Computed values

Formula	Symmetry	Case	Functional	Remark	Result
ZrSi5C5Sn	P3m1	-	MACE-MPA-0 (machine-learned potential)	without LO-TO splitting	highest Γ-point phonon frequency 794 cm-1
CaGeCO	P3m1	-	PBEsol	-	ΔEf 0.0 eV per atom
rock-salt KF	-	under uniaxial strain of +2% in the [001] direction, other dimensions fixed	r2SCAN+D3(BJ)-ATM	doubtful	hole effective mass mh* harmonically averaged over directions 2.860 m_e
MnPTe3	C2/m	-	rev-vdW-DF2	-	lattice constant a 7.318 angstrom; b-axis length 11.16 angstrom; c-axis lattice parameter 6.853 angstrom; density 5.943 g/cm³; mean nearest-neighbor separation 2.493 angstrom; β angle of the conventional unit cell 110.6 degrees